Simulation summary

Zn2Mn3O8 in P63mc; r2SCAN+U; vib. free energy (50 K) 75 meV/atom; vib. free energy (100 K) 74 meV/atom; vib. free energy (200 K) 68 meV/atom; vib. free energy (298 K) 55 meV/atom; vib. free energy (600 K) -18 meV/atom; vib. free energy (1000 K) -169 meV/atom
CuSr2F6 in #64; r²SCAN; vib. free energy (50 K) 43 meV/atom; vib. free energy (100 K) 41 meV/atom; vib. free energy (200 K) 27 meV/atom; vib. free energy (298 K) 3 meV/atom; vib. free energy (600 K) -111 meV/atom; vib. free energy (1000 K) -319 meV/atom
Rh2HfMg in #225; r²SCAN; vib. free energy (50 K) 33 meV/atom; vib. free energy (100 K) 30 meV/atom; vib. free energy (200 K) 14 meV/atom; vib. free energy (298 K) -14 meV/atom; vib. free energy (600 K) -141 meV/atom; vib. free energy (1000 K) -368 meV/atom
Na3VO3S in R3c; r²SCAN; vib. free energy (50 K) 55 meV/atom; vib. free energy (100 K) 52 meV/atom; vib. free energy (200 K) 39 meV/atom; vib. free energy (298 K) 17 meV/atom; vib. free energy (600 K) -89 meV/atom; vib. free energy (1000 K) -286 meV/atom
InBa4SbO8 in #65; r²SCAN; vib. free energy (50 K) 49 meV/atom; vib. free energy (100 K) 46 meV/atom; vib. free energy (200 K) 31 meV/atom; vib. free energy (298 K) 8 meV/atom; vib. free energy (600 K) -104 meV/atom; vib. free energy (1000 K) -309 meV/atom
Co3Cr4P6O24 in #2; r2SCAN+U; vib. free energy (50 K) 93 meV/atom; vib. free energy (100 K) 92 meV/atom; vib. free energy (200 K) 86 meV/atom; vib. free energy (298 K) 74 meV/atom; vib. free energy (600 K) 7 meV/atom; vib. free energy (1000 K) -134 meV/atom
PtSr2SbO6 in #12; r²SCAN; vib. free energy (50 K) 60 meV/atom; vib. free energy (100 K) 58 meV/atom; vib. free energy (200 K) 46 meV/atom; vib. free energy (298 K) 27 meV/atom; vib. free energy (600 K) -69 meV/atom; vib. free energy (1000 K) -253 meV/atom
Ca2SrTe3 in #71; r2SCAN+rVV10; vib. free energy (50 K) 21 meV/atom; vib. free energy (100 K) 14 meV/atom; vib. free energy (200 K) -12 meV/atom; vib. free energy (298 K) -50 meV/atom; vib. free energy (600 K) -211 meV/atom; vib. free energy (1000 K) -485 meV/atom
RhSr2BaO5 in #71; r²SCAN; vib. free energy (50 K) 51 meV/atom; vib. free energy (100 K) 49 meV/atom; vib. free energy (200 K) 36 meV/atom; vib. free energy (298 K) 15 meV/atom; vib. free energy (600 K) -90 meV/atom; vib. free energy (1000 K) -286 meV/atom
NaSn(C2O4)F·H2O in P-1; r2SCAN+rVV10; vib. free energy (50 K) 127 meV/atom; vib. free energy (100 K) 125 meV/atom; vib. free energy (200 K) 115 meV/atom; vib. free energy (298 K) 98 meV/atom; vib. free energy (600 K) 18 meV/atom; vib. free energy (1000 K) -137 meV/atom
LiNb3O8 (lithium triniobate) in #14; r²SCAN; vib. free energy (50 K) 70 meV/atom; vib. free energy (100 K) 69 meV/atom; vib. free energy (200 K) 61 meV/atom; vib. free energy (298 K) 46 meV/atom; vib. free energy (600 K) -35 meV/atom; vib. free energy (1000 K) -198 meV/atom
GaTlI4 in #14; r2SCAN+rVV10; vib. free energy (50 K) 12 meV/atom; vib. free energy (100 K) -1 meV/atom; vib. free energy (200 K) -41 meV/atom; vib. free energy (298 K) -92 meV/atom; vib. free energy (600 K) -295 meV/atom; vib. free energy (1000 K) -625 meV/atom
cryolite-type sodium hexafluoronickelate(III); r2SCAN+U; vib. free energy (50 K) 47 meV/atom; vib. free energy (100 K) 45 meV/atom; vib. free energy (200 K) 32 meV/atom; vib. free energy (298 K) 10 meV/atom; vib. free energy (600 K) -98 meV/atom; vib. free energy (1000 K) -298 meV/atom
Cs2Sb3O(PO4)3 in P-1; r²SCAN; vib. free energy (50 K) 76 meV/atom; vib. free energy (100 K) 73 meV/atom; vib. free energy (200 K) 59 meV/atom; vib. free energy (298 K) 38 meV/atom; vib. free energy (600 K) -59 meV/atom; vib. free energy (1000 K) -242 meV/atom
Ag2CuTaTe4 in P-42m; r2SCAN+rVV10; vib. free energy (50 K) 21 meV/atom; vib. free energy (100 K) 13 meV/atom; vib. free energy (200 K) -15 meV/atom; vib. free energy (298 K) -54 meV/atom; vib. free energy (600 K) -219 meV/atom; vib. free energy (1000 K) -498 meV/atom
CuAu-ordered GaAlAs2 in P-4m2; r²SCAN; vib. free energy (50 K) 39 meV/atom; vib. free energy (100 K) 36 meV/atom; vib. free energy (200 K) 20 meV/atom; vib. free energy (298 K) -6 meV/atom; vib. free energy (600 K) -126 meV/atom; vib. free energy (1000 K) -345 meV/atom
Cs3Fe2F9 in P63/mmc; r2SCAN+U; vib. free energy (50 K) 40 meV/atom; vib. free energy (100 K) 36 meV/atom; vib. free energy (200 K) 16 meV/atom; vib. free energy (298 K) -13 meV/atom; vib. free energy (600 K) -142 meV/atom; vib. free energy (1000 K) -371 meV/atom
AgSbTeO6 in #163; r²SCAN; vib. free energy (50 K) 68 meV/atom; vib. free energy (100 K) 66 meV/atom; vib. free energy (200 K) 55 meV/atom; vib. free energy (298 K) 37 meV/atom; vib. free energy (600 K) -54 meV/atom; vib. free energy (1000 K) -228 meV/atom
wurtzite indium(III) antimonide; r2SCAN+rVV10; vib. free energy (50 K) 20 meV/atom; vib. free energy (100 K) 13 meV/atom; vib. free energy (200 K) -16 meV/atom; vib. free energy (298 K) -56 meV/atom; vib. free energy (600 K) -222 meV/atom; vib. free energy (1000 K) -503 meV/atom
ScHo3O6 in #148; r²SCAN; vib. free energy (50 K) 60 meV/atom; vib. free energy (100 K) 59 meV/atom; vib. free energy (200 K) 49 meV/atom; vib. free energy (298 K) 32 meV/atom; vib. free energy (600 K) -58 meV/atom; vib. free energy (1000 K) -235 meV/atom
InCa3N3 in #63; r²SCAN; vib. free energy (50 K) 52 meV/atom; vib. free energy (100 K) 50 meV/atom; vib. free energy (200 K) 39 meV/atom; vib. free energy (298 K) 19 meV/atom; vib. free energy (600 K) -82 meV/atom; vib. free energy (1000 K) -272 meV/atom
TiFeF6 in #2; r2SCAN+U; vib. free energy (50 K) 53 meV/atom; vib. free energy (100 K) 51 meV/atom; vib. free energy (200 K) 38 meV/atom; vib. free energy (298 K) 17 meV/atom; vib. free energy (600 K) -87 meV/atom; vib. free energy (1000 K) -281 meV/atom
MgAl2O4 (magnesium aluminum oxide) in #63; r²SCAN; vib. free energy (50 K) 86 meV/atom; vib. free energy (100 K) 85 meV/atom; vib. free energy (200 K) 81 meV/atom; vib. free energy (298 K) 72 meV/atom; vib. free energy (600 K) 11 meV/atom; vib. free energy (1000 K) -123 meV/atom
Sb8Se9S3 in P-1; r2SCAN+rVV10; vib. free energy (50 K) 23 meV/atom; vib. free energy (100 K) 16 meV/atom; vib. free energy (200 K) -10 meV/atom; vib. free energy (298 K) -48 meV/atom; vib. free energy (600 K) -207 meV/atom; vib. free energy (1000 K) -478 meV/atom
CuSmS2 in #14; r²SCAN; vib. free energy (50 K) 32 meV/atom; vib. free energy (100 K) 28 meV/atom; vib. free energy (200 K) 10 meV/atom; vib. free energy (298 K) -20 meV/atom; vib. free energy (600 K) -153 meV/atom; vib. free energy (1000 K) -388 meV/atom
V3Co in Pm-3n; r²SCAN; vib. free energy (50 K) 43 meV/atom; vib. free energy (100 K) 42 meV/atom; vib. free energy (200 K) 31 meV/atom; vib. free energy (298 K) 11 meV/atom; vib. free energy (600 K) -93 meV/atom; vib. free energy (1000 K) -290 meV/atom
Ga2Ca3N4 in #12; r²SCAN; vib. free energy (50 K) 60 meV/atom; vib. free energy (100 K) 59 meV/atom; vib. free energy (200 K) 50 meV/atom; vib. free energy (298 K) 33 meV/atom; vib. free energy (600 K) -55 meV/atom; vib. free energy (1000 K) -229 meV/atom
Ag2Sr2SbP in #187; r2SCAN+rVV10; vib. free energy (50 K) 21 meV/atom; vib. free energy (100 K) 14 meV/atom; vib. free energy (200 K) -13 meV/atom; vib. free energy (298 K) -52 meV/atom; vib. free energy (600 K) -215 meV/atom; vib. free energy (1000 K) -490 meV/atom
Ni3Ti-type Pt3Hf; r²SCAN; vib. free energy (50 K) 22 meV/atom; vib. free energy (100 K) 17 meV/atom; vib. free energy (200 K) -7 meV/atom; vib. free energy (298 K) -43 meV/atom; vib. free energy (600 K) -197 meV/atom; vib. free energy (1000 K) -461 meV/atom
AuSbO3 in #12; r²SCAN; vib. free energy (50 K) 65 meV/atom; vib. free energy (100 K) 62 meV/atom; vib. free energy (200 K) 49 meV/atom; vib. free energy (298 K) 29 meV/atom; vib. free energy (600 K) -68 meV/atom; vib. free energy (1000 K) -253 meV/atom
Y3Al2 in P42/mnm; r²SCAN; vib. free energy (50 K) 28 meV/atom; vib. free energy (100 K) 24 meV/atom; vib. free energy (200 K) 4 meV/atom; vib. free energy (298 K) -27 meV/atom; vib. free energy (600 K) -166 meV/atom; vib. free energy (1000 K) -410 meV/atom
AgCoInF6 in P-31c; r2SCAN+U; vib. free energy (50 K) 44 meV/atom; vib. free energy (100 K) 40 meV/atom; vib. free energy (200 K) 24 meV/atom; vib. free energy (298 K) -2 meV/atom; vib. free energy (600 K) -120 meV/atom; vib. free energy (1000 K) -335 meV/atom